Relaxed structures from a DFT study of the ligand transfer F* + Hacac → acac* + HF, which hands acac to a top Sc atom (originally bonded to 6 F) on ScF3(100) at its sixfold site

They can include metastable forms and reference structures, such as a clean host or a free molecule. Learned potentials proposed many of the starting structures, and made any amorphous part.

A slab (C5F90H8O2Sc30), relaxed in r2SCAN+rVV10 with the first 35 atoms held:
135
Lattice="12.7155 0 0 0 12.7155 0 0 0 27.5" pbc="T T F"
F 8.837 1.39 6.002
F 1.21 3.934 6.002
F 6.298 6.477 6
F 11.379 9.02 6.001
F 3.749 11.561 6.002
Sc 8.912 1.263 7.825
Sc 1.282 3.806 7.824
Sc 6.368 6.349 7.822
Sc 11.455 8.892 7.823
Sc 3.825 11.435 7.824
F 10.866 0.598 7.906
F 0.639 1.844 7.917
F 3.237 3.141 7.907
F 5.725 4.387 7.915
F 8.323 5.684 7.906
F 10.812 6.931 7.918
F 0.694 8.227 7.902
F 3.183 9.474 7.919
F 5.78 10.771 7.904
F 8.268 12.017 7.918
F 4.487 0.663 8.087
F 6.963 1.904 8.101
F 9.573 3.205 8.089
F 12.049 4.447 8.099
F 1.943 5.748 8.091
F 4.419 6.989 8.096
F 7.029 8.292 8.088
F 9.506 9.533 8.1
F 12.117 10.835 8.087
F 1.877 12.076 8.102
Sc 0.005 0.001 8.293
Sc 5.091 2.544 8.293
Sc 10.177 5.087 8.293
Sc 2.548 7.63 8.292
Sc 7.634 10.173 8.293
F 8.991 1.133 9.968
F 1.326 3.689 10.009
F 6.407 6.237 9.968
F 11.504 8.746 9.97
F 3.891 11.319 9.972
F 12.642 0.175 10.203
F 5.014 2.689 10.205
F 10.128 5.24 10.207
F 2.482 7.781 10.207
F 7.564 10.318 10.209
Sc 8.91 1.265 11.917
F 6.993 1.884 11.935
Sc 6.364 6.349 11.92
Sc 11.452 8.893 11.919
F 12.067 10.81 11.889
Sc 3.821 11.431 11.924
F 4.451 0.632 11.996
F 9.532 3.184 11.979
Sc 1.281 3.802 11.995
F 12.064 4.426 12.041
F 1.908 5.733 11.972
F 4.447 6.974 12.021
F 6.982 8.273 11.987
F 9.529 9.51 12.003
F 1.901 12.055 11.987
F 8.268 5.737 12.143
F 10.808 0.642 12.224
F 3.199 3.17 12.219
F 5.749 4.445 12.218
F 10.833 6.995 12.245
F 0.638 8.277 12.21
F 3.203 9.529 12.196
F 5.727 10.816 12.21
F 8.291 12.075 12.217
Sc 0.001 12.695 12.248
F 0.657 1.882 12.261
Sc 5.102 2.529 12.261
Sc 10.177 5.08 12.266
Sc 2.546 7.615 12.265
Sc 7.635 10.164 12.268
F 8.798 1.445 13.983
F 1.254 4.01 14.007
F 6.354 6.5 13.992
F 11.41 9.125 13.989
F 3.744 11.564 13.994
F 5.275 2.352 14.209
F 10.079 4.994 14.222
F 2.613 7.54 14.228
F 7.688 10.043 14.228
F 12.7 12.37 14.185
F 0.627 1.844 15.693
Sc 8.881 1.288 15.892
F 3.195 3.128 15.9
Sc 6.368 6.357 15.904
Sc 11.449 8.927 15.897
Sc 3.805 11.433 15.906
Sc 1.263 3.742 16.003
F 10.741 0.607 16.109
F 12.08 4.422 16.069
F 5.767 4.469 16.057
F 10.817 7.053 16.085
F 0.596 8.27 16.123
F 5.677 10.792 16.111
F 8.273 12.117 16.089
F 3.204 9.554 16.164
F 1.941 12.031 16.246
Sc 12.707 0.005 16.262
F 4.455 0.554 16.307
Sc 5.078 2.532 16.32
F 9.516 3.122 16.314
Sc 10.193 5.084 16.346
F 1.915 5.651 16.265
F 8.219 5.728 16.253
F 4.513 6.951 16.297
F 6.991 8.208 16.296
F 9.591 9.521 16.281
F 7.043 1.861 16.351
Sc 2.542 7.584 16.352
Sc 7.63 10.17 16.363
F 12.067 10.751 16.422
O 1.275 3.283 18.016
F 0.128 0.459 18.063
F 4.989 2.741 18.16
F 10.33 5.191 18.186
F 2.465 7.668 18.199
F 7.576 10.319 18.193
H 1.839 1.445 18.42
O 2.611 1.117 18.928
H 1.393 5.89 18.977
H 12.521 5.121 19.086
C 1.447 3.783 19.179
C 0.825 5.1 19.479
C 2.874 1.919 19.93
C 2.241 3.13 20.137
H 4.869 1.419 20.279
H 0.821 5.313 20.546
C 3.926 1.401 20.832
H 3.717 0.364 21.1
H 2.447 3.649 21.061
H 4.027 2.01 21.725

A slab (C5F90H8O2Sc30), relaxed in r2SCAN+rVV10 with the first 35 atoms held:
135
Lattice="12.7155 0 0 0 12.7155 0 0 0 27.5" pbc="T T F"
F 8.837 1.39 6.002
F 1.21 3.934 6.002
F 6.298 6.477 6
F 11.379 9.02 6.001
F 3.749 11.561 6.002
Sc 8.912 1.263 7.825
Sc 1.282 3.806 7.824
Sc 6.368 6.349 7.822
Sc 11.455 8.892 7.823
Sc 3.825 11.435 7.824
F 10.866 0.598 7.906
F 0.639 1.844 7.917
F 3.237 3.141 7.907
F 5.725 4.387 7.915
F 8.323 5.684 7.906
F 10.812 6.931 7.918
F 0.694 8.227 7.902
F 3.183 9.474 7.919
F 5.78 10.771 7.904
F 8.268 12.017 7.918
F 4.487 0.663 8.087
F 6.963 1.904 8.101
F 9.573 3.205 8.089
F 12.049 4.447 8.099
F 1.943 5.748 8.091
F 4.419 6.989 8.096
F 7.029 8.292 8.088
F 9.506 9.533 8.1
F 12.117 10.835 8.087
F 1.877 12.076 8.102
Sc 0.005 0.001 8.293
Sc 5.091 2.544 8.293
Sc 10.177 5.087 8.293
Sc 2.548 7.63 8.292
Sc 7.634 10.173 8.293
F 8.991 1.141 9.975
F 1.319 3.69 10.01
F 6.404 6.241 9.967
F 11.506 8.746 9.969
F 3.895 11.318 9.97
F 12.637 0.18 10.203
F 5.022 2.682 10.205
F 10.133 5.235 10.207
F 2.477 7.784 10.206
F 7.557 10.313 10.209
Sc 8.909 1.265 11.927
F 6.992 1.881 11.95
Sc 6.359 6.348 11.919
Sc 11.45 8.895 11.918
F 12.061 10.815 11.884
Sc 3.82 11.431 11.92
F 4.448 0.631 11.998
F 9.527 3.185 11.992
Sc 1.28 3.803 11.998
F 1.898 5.737 11.969
F 4.442 6.972 12.013
F 6.974 8.274 12.001
F 9.525 9.505 11.998
F 1.899 12.053 11.975
F 12.06 4.423 12.059
F 8.266 5.745 12.13
F 10.809 0.645 12.235
F 3.199 3.172 12.204
F 5.75 4.443 12.211
F 10.836 6.996 12.243
F 0.637 8.284 12.214
F 3.204 9.528 12.195
F 5.725 10.819 12.216
F 8.293 12.073 12.208
Sc 0.001 12.697 12.245
F 0.657 1.881 12.263
Sc 5.099 2.529 12.264
Sc 10.173 5.084 12.265
Sc 2.543 7.616 12.264
Sc 7.634 10.165 12.27
F 8.792 1.428 13.999
F 1.28 4.006 14.008
F 6.337 6.48 13.991
F 11.406 9.14 13.986
F 3.73 11.564 13.99
F 5.255 2.363 14.213
F 10.046 5.013 14.218
F 2.618 7.537 14.226
F 7.7 10.059 14.229
F 0.005 12.359 14.184
F 0.628 1.843 15.679
Sc 8.891 1.292 15.911
F 3.184 3.126 15.938
Sc 6.36 6.353 15.904
Sc 11.451 8.936 15.894
Sc 3.811 11.423 15.9
Sc 1.258 3.742 16.01
F 12.066 4.435 16.019
F 10.759 0.618 16.088
F 5.76 4.466 16.093
F 10.817 7.062 16.068
F 0.599 8.282 16.11
F 5.685 10.792 16.106
F 8.282 12.121 16.129
F 8.212 5.731 16.246
F 3.214 9.545 16.157
Sc 0.015 0.004 16.252
F 4.454 0.543 16.302
Sc 5.073 2.522 16.334
F 9.516 3.134 16.308
Sc 10.19 5.096 16.333
F 1.905 5.653 16.261
F 4.507 6.945 16.308
F 6.986 8.208 16.273
F 9.595 9.527 16.284
F 1.948 12.012 16.276
F 7.048 1.872 16.369
Sc 2.535 7.581 16.35
Sc 7.635 10.168 16.368
F 12.073 10.759 16.426
O 1.058 3.377 18.02
F 0.059 0.513 18.053
F 4.917 2.703 18.166
F 10.279 5.24 18.178
F 2.459 7.668 18.196
F 7.575 10.27 18.2
H 12.114 2.142 18.51
O 11.321 2.484 18.978
H 2.479 5.571 18.979
H 3.313 4.015 19.092
C 1.198 3.902 19.175
C 2.477 4.598 19.482
C 11.627 3.323 19.937
C 0.158 3.888 20.122
H 9.716 4.109 20.228
H 2.599 4.771 20.549
C 10.483 3.618 20.83
H 0.307 4.461 21.026
H 10.061 2.688 21.217
H 10.768 4.272 21.649

A slab (C5F90H8O2Sc30), relaxed in r2SCAN+rVV10 with the first 35 atoms held:
135
Lattice="12.7155 0 0 0 12.7155 0 0 0 27.5" pbc="T T F"
F 8.837 1.39 6.002
F 1.21 3.934 6.002
F 6.298 6.477 6
F 11.379 9.02 6.001
F 3.749 11.561 6.002
Sc 8.912 1.263 7.825
Sc 1.282 3.806 7.824
Sc 6.368 6.349 7.822
Sc 11.455 8.892 7.823
Sc 3.825 11.435 7.824
F 10.866 0.598 7.906
F 0.639 1.844 7.917
F 3.237 3.141 7.907
F 5.725 4.387 7.915
F 8.323 5.684 7.906
F 10.812 6.931 7.918
F 0.694 8.227 7.902
F 3.183 9.474 7.919
F 5.78 10.771 7.904
F 8.268 12.017 7.918
F 4.487 0.663 8.087
F 6.963 1.904 8.101
F 9.573 3.205 8.089
F 12.049 4.447 8.099
F 1.943 5.748 8.091
F 4.419 6.989 8.096
F 7.029 8.292 8.088
F 9.506 9.533 8.1
F 12.117 10.835 8.087
F 1.877 12.076 8.102
Sc 0.005 0.001 8.293
Sc 5.091 2.544 8.293
Sc 10.177 5.087 8.293
Sc 2.548 7.63 8.292
Sc 7.634 10.173 8.293
F 8.981 1.169 9.979
F 1.368 3.755 9.971
F 6.449 6.24 9.97
F 11.52 8.847 10.012
F 3.875 11.344 9.968
F 12.609 0.059 10.208
F 5.007 2.668 10.21
F 10.075 5.165 10.208
F 2.466 7.731 10.209
F 7.57 10.293 10.206
Sc 8.908 1.267 11.932
Sc 1.281 3.811 11.924
Sc 6.368 6.351 11.92
F 4.44 6.938 11.948
Sc 3.822 11.439 11.919
F 4.401 0.658 12.029
F 0.704 1.891 12.022
F 6.976 1.857 11.995
F 12.066 4.397 12.008
F 6.96 8.28 12.024
Sc 11.456 8.893 12.003
F 9.518 9.502 12.046
F 1.89 12.023 12.009
F 9.497 3.193 12.052
F 1.869 5.733 12.095
F 10.865 6.958 12.094
F 5.737 10.864 12.145
F 10.824 0.688 12.219
F 3.198 3.234 12.225
F 5.783 4.433 12.183
F 8.277 5.764 12.227
F 0.677 8.314 12.211
F 3.249 9.521 12.172
F 12.048 10.835 12.166
F 8.321 12.069 12.177
Sc 0.011 0.009 12.257
Sc 5.094 2.54 12.274
Sc 10.181 5.085 12.271
Sc 2.562 7.626 12.271
Sc 7.634 10.172 12.266
F 8.811 1.364 14.006
F 1.145 3.771 14.004
F 6.238 6.466 13.989
F 11.354 8.817 14.018
F 3.777 11.527 13.995
F 0.188 0.223 14.204
F 5.171 2.44 14.234
F 10.243 5.017 14.236
F 2.74 7.522 14.224
F 7.55 10.148 14.222
F 12.124 10.85 15.732
Sc 8.908 1.288 15.92
Sc 1.26 3.79 15.92
Sc 6.344 6.367 15.901
Sc 3.83 11.44 15.909
F 0.661 8.256 15.953
Sc 11.479 8.954 16.027
F 10.793 0.675 16.125
F 3.139 3.156 16.102
F 5.741 4.483 16.144
F 8.215 5.732 16.142
F 9.543 9.553 16.053
F 1.918 5.635 16.223
F 10.837 7.034 16.215
F 6.975 8.216 16.224
F 3.221 9.569 16.185
F 5.686 10.827 16.216
F 8.286 12.136 16.201
F 4.463 0.575 16.265
F 7.056 1.896 16.316
F 9.535 3.142 16.255
F 12.132 4.427 16.289
Sc 2.538 7.617 16.345
Sc 7.65 10.168 16.347
F 1.985 12.084 16.281
Sc 0.02 12.693 16.278
F 0.664 1.946 16.41
Sc 5.094 2.537 16.375
Sc 10.179 5.118 16.364
F 4.508 6.959 16.367
O 11.543 9.364 18.039
F 12.49 12.276 18.087
F 5.006 2.619 18.208
F 10.119 5.144 18.213
F 2.353 7.672 18.182
F 7.632 10.133 18.2
H 10.984 11.374 18.532
H 11.379 6.772 18.999
O 10.143 11.58 18.996
H 0.258 7.526 19.149
C 11.341 8.875 19.199
C 11.946 7.553 19.518
C 9.877 10.73 19.956
C 10.523 9.523 20.143
H 7.902 11.349 20.26
H 11.918 7.337 20.584
C 8.802 11.203 20.86
H 10.295 8.984 21.051
H 9.077 12.169 21.288
H 8.596 10.488 21.651

A slab (C5F89H7O2Sc30), relaxed in r2SCAN+rVV10 with the first 35 atoms held:
133
Lattice="12.7155 0 0 0 12.7155 0 0 0 27.5" pbc="T T F"
F 8.837 1.39 6.002
F 1.21 3.934 6.002
F 6.298 6.477 6
F 11.379 9.02 6.001
F 3.749 11.561 6.002
Sc 8.912 1.263 7.825
Sc 1.282 3.806 7.824
Sc 6.368 6.349 7.822
Sc 11.455 8.892 7.823
Sc 3.825 11.435 7.824
F 10.866 0.598 7.906
F 0.639 1.844 7.917
F 3.237 3.141 7.907
F 5.725 4.387 7.915
F 8.323 5.684 7.906
F 10.812 6.931 7.918
F 0.694 8.227 7.902
F 3.183 9.474 7.919
F 5.78 10.771 7.904
F 8.268 12.017 7.918
F 4.487 0.663 8.087
F 6.963 1.904 8.101
F 9.573 3.205 8.089
F 12.049 4.447 8.099
F 1.943 5.748 8.091
F 4.419 6.989 8.096
F 7.029 8.292 8.088
F 9.506 9.533 8.1
F 12.117 10.835 8.087
F 1.877 12.076 8.102
Sc 0.005 0.001 8.293
Sc 5.091 2.544 8.293
Sc 10.177 5.087 8.293
Sc 2.548 7.63 8.292
Sc 7.634 10.173 8.293
F 8.989 1.139 9.969
F 1.312 3.687 10
F 6.394 6.249 9.972
F 11.501 8.746 9.969
F 3.888 11.324 9.972
F 12.646 0.176 10.204
F 5.032 2.675 10.206
F 10.142 5.237 10.207
F 2.491 7.783 10.207
F 7.56 10.31 10.21
Sc 8.909 1.268 11.917
Sc 6.361 6.348 11.926
Sc 11.452 8.896 11.918
F 12.077 10.811 11.876
Sc 3.821 11.43 11.923
F 4.463 0.625 12.007
F 6.998 1.895 11.959
F 9.543 3.182 11.986
Sc 1.28 3.804 11.986
F 1.915 5.735 11.95
F 4.451 6.986 12.045
F 6.989 8.272 12.011
F 9.532 9.522 12.007
F 1.903 12.068 12.001
F 12.063 4.436 12.063
F 8.264 5.729 12.107
F 10.805 0.632 12.223
F 3.193 3.154 12.181
F 5.736 4.448 12.215
F 10.823 7.003 12.248
F 0.633 8.271 12.207
F 3.191 9.533 12.188
F 5.723 10.807 12.214
F 8.281 12.081 12.206
Sc -0.001 12.697 12.245
F 0.641 1.884 12.263
Sc 5.098 2.529 12.268
Sc 10.172 5.086 12.265
Sc 2.544 7.615 12.27
Sc 7.636 10.167 12.27
F 8.818 1.434 13.986
F 1.307 4.023 13.981
F 6.385 6.467 14.004
F 11.423 9.144 13.989
F 3.736 11.548 13.996
F 5.239 2.368 14.217
F 10.013 5.033 14.218
F 2.608 7.561 14.232
F 7.703 10.069 14.231
F 12.672 12.323 14.19
F 0.631 1.826 15.527
Sc 8.886 1.303 15.895
F 12.063 4.43 15.934
Sc 6.376 6.353 15.92
Sc 11.467 8.958 15.898
Sc 3.812 11.42 15.906
F 3.175 3.116 15.954
Sc 1.251 3.736 15.978
F 10.762 0.633 16.133
F 5.77 4.468 16.092
F 10.823 7.084 16.097
F 0.606 8.301 16.134
F 5.687 10.795 16.116
F 8.292 12.13 16.12
Sc 0.023 0.048 16.214
F 1.904 5.651 16.225
F 3.209 9.551 16.195
F 4.45 0.54 16.312
F 7.045 1.868 16.335
Sc 5.067 2.528 16.349
F 9.52 3.138 16.312
Sc 10.21 5.104 16.334
F 8.228 5.741 16.317
F 4.522 6.956 16.297
F 7 8.216 16.279
F 9.608 9.549 16.282
F 1.94 12.032 16.269
Sc 2.54 7.567 16.369
Sc 7.642 10.176 16.364
F 12.078 10.792 16.435
O 0.984 3.242 17.905
O 0.097 0.57 18.107
F 4.96 2.69 18.178
F 10.452 5.146 18.169
F 2.45 7.64 18.209
F 7.615 10.3 18.198
C 0.602 3.309 19.111
C 12.592 0.924 19.321
H 1.55 5.192 19.429
H 12.5 5.204 19.459
C 0.096 2.201 19.819
C 0.673 4.644 19.774
H 11.159 12.135 19.775
C 12.062 12.562 20.216
H 0.081 11.756 20.272
H 12.557 2.365 20.856
H 0.668 4.57 20.859
H 11.846 0.207 21.218

A slab (C5F90H8O2Sc30), relaxed in r2SCAN+rVV10 with the first 35 atoms held:
135
Lattice="12.7155 0 0 0 12.7155 0 0 0 27.5" pbc="T T F"
F 8.837 1.39 6.002
F 1.21 3.934 6.002
F 6.298 6.477 6
F 11.379 9.02 6.001
F 3.749 11.561 6.002
Sc 8.912 1.263 7.825
Sc 1.282 3.806 7.824
Sc 6.368 6.349 7.822
Sc 11.455 8.892 7.823
Sc 3.825 11.435 7.824
F 10.866 0.598 7.906
F 0.639 1.844 7.917
F 3.237 3.141 7.907
F 5.725 4.387 7.915
F 8.323 5.684 7.906
F 10.812 6.931 7.918
F 0.694 8.227 7.902
F 3.183 9.474 7.919
F 5.78 10.771 7.904
F 8.268 12.017 7.918
F 4.487 0.663 8.087
F 6.963 1.904 8.101
F 9.573 3.205 8.089
F 12.049 4.447 8.099
F 1.943 5.748 8.091
F 4.419 6.989 8.096
F 7.029 8.292 8.088
F 9.506 9.533 8.1
F 12.117 10.835 8.087
F 1.877 12.076 8.102
Sc 0.005 0.001 8.293
Sc 5.091 2.544 8.293
Sc 10.177 5.087 8.293
Sc 2.548 7.63 8.292
Sc 7.634 10.173 8.293
F 8.977 1.161 9.968
F 1.313 3.697 10.004
F 6.413 6.316 9.973
F 11.511 8.746 9.968
F 3.897 11.399 10.007
F 12.657 0.181 10.202
F 4.995 2.578 10.203
F 10.142 5.225 10.21
F 2.475 7.73 10.205
F 7.552 10.267 10.213
Sc 8.911 1.271 11.917
Sc 6.359 6.354 11.928
Sc 11.455 8.902 11.916
F 12.052 10.826 11.876
F 6.981 1.854 11.981
F 9.496 3.201 12.011
Sc 1.277 3.811 11.99
F 5.77 4.434 12.015
F 1.882 5.747 11.98
F 9.525 9.487 11.981
Sc 3.824 11.427 11.986
F 1.896 12.061 12.034
F 12.052 4.41 12.085
F 8.276 5.779 12.117
F 4.442 6.952 12.071
F 6.952 8.276 12.125
F 3.225 9.505 12.072
F 4.438 0.643 12.197
F 10.817 0.68 12.189
Sc 5.098 2.545 12.235
F 3.205 3.189 12.177
F 10.857 6.996 12.245
F 0.641 8.305 12.216
F 5.753 10.85 12.217
F 8.325 12.071 12.175
Sc 0.001 12.705 12.241
F 0.666 1.886 12.261
Sc 10.169 5.095 12.268
Sc 2.543 7.623 12.274
Sc 7.644 10.171 12.275
F 8.825 1.389 13.998
F 1.338 4.01 13.991
F 6.319 6.247 14.027
F 11.405 9.15 13.988
F 3.687 11.304 14.02
F 5.356 2.764 14.19
F 10.004 5.041 14.222
F 2.612 7.618 14.238
F 7.794 10.103 14.23
F 12.585 12.372 14.183
F 0.622 1.869 15.54
F 4.514 0.641 15.58
Sc 8.899 1.291 15.908
F 12.059 4.453 15.933
Sc 6.349 6.308 15.947
Sc 11.462 8.973 15.898
F 3.203 3.166 16.037
Sc 1.242 3.774 15.986
F 5.734 10.803 16.022
Sc 3.841 11.458 15.985
F 10.811 7.091 16.097
F 1.926 12.086 16.119
Sc 0.038 0.066 16.199
F 10.764 0.651 16.183
Sc 5.07 2.486 16.183
F 1.899 5.684 16.185
F 6.998 8.174 16.195
F 0.597 8.317 16.155
F 8.29 12.137 16.198
F 7.04 1.903 16.325
F 9.516 3.137 16.308
Sc 10.199 5.113 16.331
F 8.205 5.702 16.319
F 4.51 6.946 16.295
F 3.218 9.573 16.283
F 9.612 9.552 16.316
F 5.73 4.435 16.432
Sc 2.539 7.612 16.378
Sc 7.634 10.157 16.353
F 12.078 10.81 16.427
O 0.99 3.3 17.92
F 4.078 12.222 17.924
H 4.384 0.521 18.013
F 4.744 1.712 17.99
O 0.184 0.59 18.096
F 10.421 5.143 18.17
F 2.432 7.566 18.22
F 7.561 10.201 18.19
C 0.62 3.333 19.132
C 0.033 0.906 19.328
H 12.39 5.163 19.496
H 1.432 5.282 19.453
C 0.212 2.187 19.84
C 0.602 4.666 19.802
H 11.401 12.074 19.879
H 0.376 11.711 20.174
C 12.341 12.502 20.234
H 12.711 2.321 20.89
H 0.608 4.588 20.887
H 12.228 0.103 21.267

A slab (C5F90H8O2Sc30), relaxed in r2SCAN+rVV10 with the first 35 atoms held:
135
Lattice="12.7155 0 0 0 12.7155 0 0 0 27.5" pbc="T T F"
F 8.837 1.39 6.002
F 1.21 3.934 6.002
F 6.298 6.477 6
F 11.379 9.02 6.001
F 3.749 11.561 6.002
Sc 8.912 1.263 7.825
Sc 1.282 3.806 7.824
Sc 6.368 6.349 7.822
Sc 11.455 8.892 7.823
Sc 3.825 11.435 7.824
F 10.866 0.598 7.906
F 0.639 1.844 7.917
F 3.237 3.141 7.907
F 5.725 4.387 7.915
F 8.323 5.684 7.906
F 10.812 6.931 7.918
F 0.694 8.227 7.902
F 3.183 9.474 7.919
F 5.78 10.771 7.904
F 8.268 12.017 7.918
F 4.487 0.663 8.087
F 6.963 1.904 8.101
F 9.573 3.205 8.089
F 12.049 4.447 8.099
F 1.943 5.748 8.091
F 4.419 6.989 8.096
F 7.029 8.292 8.088
F 9.506 9.533 8.1
F 12.117 10.835 8.087
F 1.877 12.076 8.102
Sc 0.005 0.001 8.293
Sc 5.091 2.544 8.293
Sc 10.177 5.087 8.293
Sc 2.548 7.63 8.292
Sc 7.634 10.173 8.293
F 8.954 1.165 9.971
F 1.353 3.722 9.967
F 6.443 6.225 9.969
F 11.529 8.845 10.003
F 3.834 11.329 10.008
F 12.653 0.06 10.211
F 5.021 2.697 10.209
F 10.08 5.161 10.208
F 2.485 7.803 10.201
F 7.588 10.306 10.203
Sc 8.901 1.266 11.922
Sc 1.281 3.816 11.919
F 1.887 5.736 11.946
Sc 6.371 6.348 11.918
F 4.45 6.971 11.945
F 4.422 0.661 11.973
F 6.983 1.888 12.02
F 9.518 3.184 12.035
F 12.074 4.415 12.027
F 6.996 8.264 11.991
Sc 11.455 8.892 11.991
F 9.533 9.53 12.036
Sc 3.823 11.441 11.986
F 10.808 0.656 12.142
F 0.685 1.907 12.054
F 10.839 6.963 12.079
F 5.732 10.819 12.131
F 1.888 12.042 12.104
F 3.187 3.221 12.228
F 5.752 4.446 12.212
F 8.267 5.733 12.232
Sc 2.559 7.622 12.229
F 0.673 8.289 12.202
F 12.069 10.829 12.169
F 8.286 12.081 12.2
Sc 0.002 0.015 12.255
Sc 5.086 2.537 12.272
Sc 10.18 5.082 12.273
F 3.22 9.519 12.28
Sc 7.635 10.167 12.26
F 8.881 1.378 14
F 1.197 3.898 14.019
F 6.248 6.506 13.99
F 11.375 8.785 14
F 3.884 11.637 14.027
F 0.023 0.344 14.202
F 5.148 2.415 14.233
F 10.24 5.008 14.237
F 2.641 7.233 14.178
F 7.578 10.084 14.211
F 3.234 9.458 15.567
F 12.101 10.874 15.582
Sc 8.906 1.297 15.912
Sc 1.271 3.817 15.937
Sc 6.353 6.348 15.896
F 0.676 8.237 15.997
Sc 11.475 8.972 16.003
F 9.549 9.537 16.021
Sc 3.815 11.379 15.99
F 3.142 3.187 16.106
F 5.749 4.465 16.105
F 8.22 5.732 16.142
F 1.919 12.077 16.067
F 8.296 12.134 16.146
F 10.849 7.04 16.181
Sc 2.569 7.637 16.168
F 5.713 10.789 16.171
Sc 0 12.674 16.218
F 4.433 0.555 16.321
F 10.776 0.682 16.263
F 7.054 1.884 16.309
F 9.534 3.149 16.27
F 12.14 4.436 16.288
F 4.482 6.919 16.341
F 6.957 8.196 16.296
Sc 7.652 10.162 16.334
F 0.664 1.961 16.389
Sc 5.083 2.501 16.366
Sc 10.19 5.134 16.371
F 1.912 5.678 16.428
O 11.615 9.486 17.944
F 3.452 10.646 17.924
F 2.732 8.457 17.973
H 3.117 9.642 18.006
O 12.563 12.172 18.121
F 5.006 2.686 18.194
F 10.143 5.166 18.217
F 7.805 10.178 18.18
C 11.193 9.727 19.115
C 12.125 12.046 19.319
H 10.628 7.691 19.44
H 9.309 8.866 19.4
H 11.947 1.407 19.744
C 10.331 8.69 19.757
C 11.472 10.92 19.808
C 12.356 0.509 20.213
H 0.717 0.667 20.314
H 10.325 8.768 20.843
H 11.112 10.978 20.825
H 11.917 0.38 21.199

A slab (C5F89H7O2Sc30), relaxed in r2SCAN+rVV10 with the first 35 atoms held:
133
Lattice="12.7155 0 0 0 12.7155 0 0 0 27.5" pbc="T T F"
F 8.837 1.39 6.002
F 1.21 3.934 6.002
F 6.298 6.477 6
F 11.379 9.02 6.001
F 3.749 11.561 6.002
Sc 8.912 1.263 7.825
Sc 1.282 3.806 7.824
Sc 6.368 6.349 7.822
Sc 11.455 8.892 7.823
Sc 3.825 11.435 7.824
F 10.866 0.598 7.906
F 0.639 1.844 7.917
F 3.237 3.141 7.907
F 5.725 4.387 7.915
F 8.323 5.684 7.906
F 10.812 6.931 7.918
F 0.694 8.227 7.902
F 3.183 9.474 7.919
F 5.78 10.771 7.904
F 8.268 12.017 7.918
F 4.487 0.663 8.087
F 6.963 1.904 8.101
F 9.573 3.205 8.089
F 12.049 4.447 8.099
F 1.943 5.748 8.091
F 4.419 6.989 8.096
F 7.029 8.292 8.088
F 9.506 9.533 8.1
F 12.117 10.835 8.087
F 1.877 12.076 8.102
Sc 0.005 0.001 8.293
Sc 5.091 2.544 8.293
Sc 10.177 5.087 8.293
Sc 2.548 7.63 8.292
Sc 7.634 10.173 8.293
F 8.99 1.137 9.969
F 1.313 3.686 10
F 6.395 6.247 9.972
F 11.502 8.745 9.969
F 3.888 11.323 9.972
F 12.646 0.176 10.205
F 5.031 2.676 10.206
F 10.141 5.238 10.207
F 2.49 7.783 10.207
F 7.56 10.311 10.21
Sc 8.908 1.266 11.917
Sc 6.36 6.347 11.926
Sc 11.451 8.895 11.918
F 12.058 10.816 11.876
Sc 3.82 11.428 11.924
F 4.444 0.629 12.006
F 6.991 1.876 11.957
F 9.524 3.187 11.982
Sc 1.279 3.803 11.986
F 1.895 5.739 11.951
F 4.443 6.966 12.04
F 6.97 8.276 12.008
F 9.525 9.503 12.005
F 1.896 12.05 11.999
F 12.057 4.418 12.062
F 8.268 5.747 12.11
F 10.81 0.647 12.226
F 3.198 3.17 12.183
F 5.753 4.441 12.215
F 10.84 6.996 12.248
F 0.638 8.287 12.208
F 3.207 9.526 12.189
F 5.727 10.823 12.215
F 8.297 12.074 12.209
Sc 12.714 12.695 12.246
F 0.657 1.877 12.263
Sc 5.097 2.527 12.267
Sc 10.171 5.085 12.264
Sc 2.542 7.613 12.27
Sc 7.634 10.165 12.269
F 8.817 1.436 13.986
F 1.303 4.022 13.982
F 6.377 6.469 14.004
F 11.418 9.145 13.987
F 3.731 11.546 13.996
F 5.238 2.363 14.215
F 10.013 5.025 14.217
F 2.61 7.557 14.231
F 7.699 10.062 14.23
F 12.675 12.323 14.192
F 0.629 1.824 15.533
Sc 8.885 1.299 15.894
F 12.062 4.428 15.938
Sc 6.373 6.35 15.92
Sc 11.465 8.954 15.895
Sc 3.81 11.417 15.906
F 3.172 3.112 15.957
Sc 1.25 3.734 15.978
F 10.76 0.627 16.133
F 5.765 4.465 16.088
F 10.82 7.079 16.091
F 0.604 8.295 16.125
F 5.685 10.788 16.116
F 8.292 12.124 16.109
Sc 0.022 0.045 16.218
F 1.904 5.649 16.223
F 3.206 9.548 16.193
F 4.448 0.536 16.311
F 7.044 1.863 16.334
Sc 5.066 2.524 16.347
F 9.52 3.132 16.316
Sc 10.206 5.099 16.333
F 8.224 5.735 16.311
F 4.52 6.954 16.305
F 7.001 8.211 16.283
F 9.606 9.544 16.281
F 1.939 12.029 16.275
Sc 2.538 7.565 16.368
Sc 7.641 10.172 16.363
F 12.078 10.787 16.436
O 0.986 3.252 17.91
O 0.095 0.579 18.108
F 4.964 2.681 18.176
F 10.437 5.15 18.169
F 2.436 7.643 18.207
F 7.617 10.307 18.196
C 0.601 3.32 19.114
C 12.601 0.93 19.325
H 1.504 5.229 19.42
H 12.455 5.194 19.467
C 0.11 2.206 19.825
C 0.646 4.658 19.774
H 11.13 12.192 19.814
H 0.057 11.732 20.222
C 12.072 12.57 20.22
H 12.573 2.37 20.862
H 0.65 4.587 20.859
H 11.914 0.197 21.239
